DFT results

Crystal & Case & Theory & Remark & Result \\
\hline
gaseous IrCp(CO)(PMe3) & name: carbonyl(cyclopentadienyl)(trimethylphosphine)iridium & ωB97X-D3(BJ) & - & shortest Ir–C bond length (central atom to ligand) 1.827 Å; longest Ir(center)–C(ligand) distance 2.299 Å; distance between Ir and P 2.217 Å; C–Ir–Cp(centroid) angle 141 deg; θ(C–Ir–P) 88 deg; Cp–Ir–P bond angle 131 deg \\
gaseous Ir(C5Me5)(chd) & chd: 1,3-cyclohexadiene & PBE0-D3(BJ) & - & min. d(Ir-C) (central atom–ligand) 2.109 Å; r_max(Ir–C), central atom to ligand 2.244 Å; intrinsic atomic orbital charge on the central Ir 0.76 e; net atomic charge of the central iridium atom by Bader partitioning 0.54 e \\
gaseous IrCp(CO)(PMe3)⁻ & doublet, anion of: carbonyl(cyclopentadienyl)(trimethylphosphine)iridium & ωB97X-D3(BJ) & the ion is at best metastable & shortest Ir–C bond length (central atom to ligand) 1.824 Å; longest Ir(center)–C(ligand) distance 2.947 Å; distance between Ir and P 2.177 Å; C–Ir–Cp(centroid) angle 138 deg; θ(C–Ir–P) 96 deg; Cp–Ir–P bond angle 126 deg \\
gaseous Ir(C5Me5)(C2H4)2 & - & PBE0-D3(BJ) & - & min. d(Ir-C) (central atom–ligand) 2.095 Å; r_max(Ir–C), central atom to ligand 2.250 Å; intrinsic atomic orbital charge on the central Ir 0.87 e; net atomic charge of the central iridium atom by Bader partitioning 0.60 e \\
gaseous IrCp(C4H6)⁺ & doublet, cation of: (butadiene)(cyclopentadienyl)iridium & ωB97X-D3(BJ) & - & shortest Ir–C bond length (central atom to ligand) 2.150 Å; longest Ir(center)–C(ligand) distance 2.225 Å; C4H6-Ir-Cp angle 163 degrees \\
gaseous IrCp(CO)(NH3) & - & PBE0-D3(BJ) & - & min. d(Ir-C) (central atom–ligand) 1.806 Å; r_max(Ir–C), central atom to ligand 2.306 Å; interatomic distance between the central iridium atom and the nitrogen atom of the ligand 2.123 Å; intrinsic atomic orbital charge on the central Ir 0.51 e; net atomic charge of the central iridium atom by Bader partitioning 0.45 e \\
gaseous Ir(chd) & name: (1,3-cyclohexadiene)iridium & ωB97X-D3(BJ) & - & shortest Ir–C bond length (central atom to ligand) 2.035 Å; longest Ir(center)–C(ligand) distance 2.176 Å \\
gaseous Ir(EtCp)(CO)2⁺ & doublet, cation of: dicarbonyl(ethylcyclopentadienyl)iridium & ωB97X-D3(BJ) & - & shortest Ir–C bond length (central atom to ligand) 1.929 Å; longest Ir(center)–C(ligand) distance 2.265 Å; C–Ir–C angle 94 deg; C-Ir-EtCp angle 131 degrees \\
gaseous Ir(MeCp) & name: (methylcyclopentadienyl)iridium & ωB97X-D3(BJ) & - & shortest Ir–C bond length (central atom to ligand) 2.114 Å; longest Ir(center)–C(ligand) distance 2.337 Å \\
gaseous IrCp(chd)⁺ & doublet, cation of: (1,3-cyclohexadiene)(cyclopentadienyl)iridium & ωB97X-D3(BJ) & - & shortest Ir–C bond length (central atom to ligand) 2.153 Å; longest Ir(center)–C(ligand) distance 2.222 Å; Cp-Ir-chd angle 164 degrees \\
gaseous IrCp(CO)(NCMe)⁻ & doublet, in loosely held pieces, anion of: (acetonitrile)(carbonyl)(cyclopentadienyl)iridium & ωB97X-D3(BJ) & - & Ir-C distance (min.) 1.799 Å; distance between Ir and N 5.897 Å \\
gaseous IrCp(NH3)⁺ & doublet, cation of: ammine(cyclopentadienyl)iridium & ωB97X-D3(BJ) & - & shortest Ir–C bond length (central atom to ligand) 2.090 Å; longest Ir(center)–C(ligand) distance 2.234 Å; distance between Ir and N 2.135 Å; Cp–Ir–N bond angle 143 deg \\